Simulation summary

HSE run on ordered NaCl₀.₅Br₀.₅ (P4̄m2) finished: theoretical band gap = 5.46 eV
GGA-PBEsol run on PtSrGe₃ (I4mm), under 5 GPa finished: lowest optical phonon at the zone centre (negative if imaginary) = 94.23 cm⁻¹